Simulation summary

| Crystal | System | Method | Remark | Defect-induced N 1s core-level binding energy shift (initial-state approximation, single atom at 3.3 Å from the defect centre, higher-valued of 2 groups there) [eV] |
|---|---|---|---|---|
| Al2O3 film on the Al0.25Ga0.75N(0001) substrate | N vacancy (charge +3; 4.0 Å into the Al0.25Ga0.75N from the interface at the Ga face (0001) of Al0.25Ga0.75N; nearest its centre are Al at 2.4 Å, Ga at 2.4 Å and Al at 2.4 Å) in a stack | PBEsol on HSE06 geometries | atoms' shifts narrowly missed their lab check; one small model of the interface; the glass has partly ordered | 1.43 |